Computed values

formula & space group & system & theory & remark & result \\
\hline
Ru$_{5}$Rh & C2/m & (100) slab, 4.7 Å thick film & LDA & - & electronic density of states near the Fermi level (within about 0.2 eV) 1.218 states/eV per atom \\
Ta$_{5}$Mo$_{2}$ & R$\bar{3}$m & (0001) slab, 13.0 Å thick film & HSE06 & - & electronic density of states near the Fermi level (within about 0.2 eV) 0.926 states/eV per atom \\
Sn$_{2}$Si$_{3}$C$_{2}$Ge$_{3}$ & I$\bar{4}$m2 & (100) slab, 3.7 Å thick film & r2SCAN & doubtful & electronic density of states near the Fermi level (within about 0.2 eV) 0.302 states/eV per atom \\
V$_{2}$WFe & Fm$\bar{3}$m & (110) slab, 8.3 Å thick film & SG4 & doubtful & electronic density of states near the Fermi level (within about 0.2 eV) 0.937 states/eV per atom \\
Cu5Al4 & I4/mmm & (110) surface, 5.6 Å film & PBEsol & doubtful & electronic density of states near the Fermi level (within about 0.2 eV) 0.368 states/eV per atom \\
SrInN & - & (100) surface slab, film thickness ~10 Å, plane indexed on the ordered lattice, Li replacing the outermost In atoms & MS0 & - & electronic density of states near the Fermi level (within about 0.2 eV) 0.648 states/eV per atom \\
Fe$_{3}$Al$_{2}$ & Fdd2 & (100) slab, 8.6 Å thick film & r2SCAN & doubtful: the cells may differ in a second way, such as a distortion that only some of them made, so their differences needn't come from the stated change & electronic density of states near the Fermi level (within about 0.2 eV) 0.546 states/eV per atom; spin polarization near the Fermi level -41.07 %; maximum spin magnetic moment on a single atom 2.710 μ_B \\
YPdZn & P$\bar{6}$2m & (10$\bar{1}$0) slab, 12.5 Å thick film & HSE06 & - & electronic density of states near the Fermi level (within about 0.2 eV) 0.651 states/eV per atom \\
L12 TaIr$_{3}$ & - & - & HSE06 & - & electronic density of states near the Fermi level (within about 0.2 eV) 0.217 states/eV per atom; average electron speed at the Fermi level 8.348 10⁵ m/s \\
Fe$_{3}$RhCo$_{2}$ & P4/mmm & (110) slab, 6.0 Å thick film & PBEsol & - & electronic density of states near the Fermi level (within about 0.2 eV) 0.691 states/eV per atom; spin polarization near the Fermi level -51.04 %; maximum spin magnetic moment on a single atom 3.048 μ_B \\
HfNi$_{8}$ & I4/mmm & (110) slab, 10.7 Å thick film & HISS & - & electronic density of states near the Fermi level (within about 0.2 eV) 0.167 states/eV per atom; spin polarization near the Fermi level 10.41 %; maximum spin magnetic moment on a single atom 0.889 μ_B \\
La2PtCuGe4 & Amm2 & (010) surface, 6.5 Å film & PBEsol & - & electronic density of states near the Fermi level (within about 0.2 eV) 0.663 states/eV per atom \\
IrSn$_{4}$ & P4/nbm & (100) slab, 12.7 Å thick film & TASK & doubtful & electronic density of states near the Fermi level (within about 0.2 eV) 0.445 states/eV per atom \\
MoCo$_{3}$Al$_{2}$ & P4/mmm & - & r2SCAN-L & - & electronic density of states near the Fermi level (within about 0.2 eV) 0.479 states/eV per atom \\
Ag$_{2}$In & - & (001) surface slab, thickness ≈ 12 Å, indexed as {0001} in the underlying hexagonal cell, Ga substituted for the outermost In & PBEsol & - & electronic density of states near the Fermi level (within about 0.2 eV) 0.258 states/eV per atom \\
B19 TiPt & Pmma & (110) surface, 8.2 Å film & MS0 & - & electronic density of states near the Fermi level (within about 0.2 eV) 0.691 states/eV per atom \\
Ge$_{3}$Se$_{4}$ & C2/m & - & HSE06 & - & electronic density of states near the Fermi level (within about 0.2 eV) 0.285 states/eV per atom \\
TaNbNi & Fddd & (100) surface, 7.5 Å film & HSE06 & - & electronic density of states near the Fermi level (within about 0.2 eV) 0.756 states/eV per atom \\
Fe$_{8}$N & - & (101) surface slab, roughly 8 Å in thickness, outermost Fe sites occupied by Al & optPBE-vdW & - & electronic density of states near the Fermi level (within about 0.2 eV) 0.802 states/eV per atom; spin polarization near the Fermi level -5.99 %; maximum spin magnetic moment on a single atom 2.752 μ_B \\
TiNbMoAl & P4mm & (110) slab, 6.9 Å thick film & v2-sregTM & - & electronic density of states near the Fermi level (within about 0.2 eV) 0.954 states/eV per atom \\
Y2ZrN3 & P-3m1 & (10-10) surface, 11.6 Å film & r2SCAN+SOC & - & electronic density of states near the Fermi level (within about 0.2 eV) 0.246 states/eV per atom \\
Fe$_{4}$IrAl$_{5}$ & P4/mmm & (110) slab, 4.1 Å thick film & HISS & - & electronic density of states near the Fermi level (within about 0.2 eV) 0.178 states/eV per atom; maximum spin magnetic moment on a single atom 3.177 μ_B \\
CrRu$_{3}$ & Pmmn & (100) slab, 8.4 Å thick film & r2SCAN & - & electronic density of states near the Fermi level (within about 0.2 eV) 1.035 states/eV per atom \\
Ru$_{2}$CoNi$_{2}$Al$_{3}$ & R3m & (11$\bar{2}$0) slab, 10.2 Å thick film & r2SCAN & - & electronic density of states near the Fermi level (within about 0.2 eV) 0.537 states/eV per atom; spin polarization near the Fermi level -30.85 %; maximum spin magnetic moment on a single atom 2.225 μ_B \\